Computed values

Formula	Space group	Case	Method	Result	lab value
rhombohedral Li₃Al₂	R3̄m, rhombohedral	Si_Al, substituted fraction x = 1/14	PBE	unit-cell edge length a 4.425 Å; c-axis length 14.08 Å; average nearest-neighbor distance at the 14-coordinate dopant site 2.901 Å; change in cell volume per atom -1.185 %	-
GaAlO3	Cm	Ge substituting for Al (6-fold site), 1 in 6	PBEsol	unit-cell edge length a 12.19 Å; b-axis lattice constant 3.010 Å; c-axis length 5.767 Å; average nearest-neighbor distance at the 6-coordinate dopant site 2.043 Å; change in cell volume per atom 2.723 %	-
Na2AuSn	F-43m	-	PBEsol	unit-cell edge length a 6.948 Å	-
monoclinic ordered Si₀.₅Ge₀.₅	Cc, monoclinic	Ga_Si (next to 1 Ge and 3 Si), substituted fraction x = 1/16	PBEsol	unit-cell edge length a 7.875 Å; b-axis lattice constant 15.76 Å; c-axis length 6.816 Å; change in cell volume per atom 0.571 %	-
monoclinic ordered Ta₀.₂₅Nb₀.₇₅P	Cm, monoclinic	Mo_Nb (site 1 of 3), dopant: Mo, 11.1%	PBEsol	unit-cell edge length a 11.72 Å; b-axis lattice constant 3.315 Å; c-axis length 6.609 Å; average nearest-neighbor distance at the 6-coordinate dopant site 2.490 Å; change in cell volume per atom -0.905 %	-
trigonal InGaNSb	P3m1, trigonal	-	PBEsol	unit-cell edge length a 3.875 Å; c-axis length 6.588 Å; density ρ 6.209 g cm⁻³; average nearest-neighbor distance ⟨dNN⟩ 2.183 Å; shortest interatomic distance 1.933 Å	-
monoclinic MgSn₅O₆	Pm, monoclinic	-	PBE+D3(BJ)	unit-cell edge length a 6.060 Å; b-axis lattice constant 3.875 Å; c-axis length 8.983 Å; density ρ 5.659 g cm⁻³; average nearest-neighbor distance ⟨dNN⟩ 2.146 Å; cell angle beta (conventional cell) 96.83 °	-
C15 CsBi₂	-	Cd_Bi, substituted fraction x = 1/16	r²SCAN	unit-cell edge length a 9.741 Å; average nearest-neighbor distance at the 6-coordinate dopant site 3.429 Å; change in cell volume per atom -0.528 %	-
Na2SiO3	Cm	-	r²SCAN	unit-cell edge length a 6.056 Å; b-axis lattice constant 10.50 Å; c-axis length 4.793 Å	-
monoclinic MgZn₂O₃	P2₁, monoclinic	-	r²SCAN	unit-cell edge length a 3.256 Å; b-axis lattice constant 5.189 Å; c-axis length 8.571 Å	-
cubic CdZnGa₄O₈	F4̄3m, cubic	-	PBEsol	unit-cell edge length a 8.504 Å	-
hexagonal NbWSe₄	P6̄m2, hexagonal	-	rVV10	unit-cell edge length a 3.427 Å; c-axis length 13.05 Å	-
rhombohedral tungsten disulphide	-	-	rev-vdW-DF2	unit-cell edge length a 3.172 Å; c-axis length 18.54 Å; density ρ 7.643 g cm⁻³; average nearest-neighbor distance ⟨dNN⟩ 2.416 Å; mean interatomic distance between sulfur and its 3 nearest neighbouring atoms 2.416 Å	a = 3.162, c = 18.35 Å (3R), density 7.73 g/cm³ (3R)
tetragonal MgCd₂ZnTe₄	I4̄, tetragonal	-	PBEsol	unit-cell edge length a 6.368 Å; c-axis length 12.76 Å	-
Mn₃Ir	-	(0001) film, ~8 Å thick	LDA	unit-cell edge length a 5.070 Å; average nearest-neighbor distance ⟨dNN⟩ 2.332 Å; out-of-plane distance between the outermost atoms 5.931 Å	-
TiCl3	-	Pb substituting for Ti in a sheet, 1 in 8	PBE	unit-cell edge length a 6.294 Å; out-of-plane distance between the outermost atoms 2.946 Å; average nearest-neighbor distance at the 6-coordinate dopant site 2.838 Å; change in the in-plane area per atom 6.820 %	-